- clean monoclinic HfO2(001) surface, surface Hf atom (bonded to 7 O; 1.2 Å below the adsorbate-free surface's top heavy atom) beside reacted F2 (split into 2 × F (on Hf)), surface coverage 0.95 nm⁻²: r2SCAN ΔSCF on r2SCAN+rVV10 geometries (remark: its lab check passed, but had no case like this; the surface is metastable, as it has a lower form; its calibration, in a metal, may not carry over; other products may be lower; less sure for a transition metal in a compound) core-level Hf 4f7/2 binding energy (from the vacuum level of the adsorbate-free surface, calibrated to one measured line) 21.99 eV